Calculated properties

gaseous Fe(OAc)3⁺, triplet, cation of: tris(acetato)iron by ωB97M-V//ωB97X-D3(BJ) -> electronic energy of the septet relative to the triplet 0.31 eV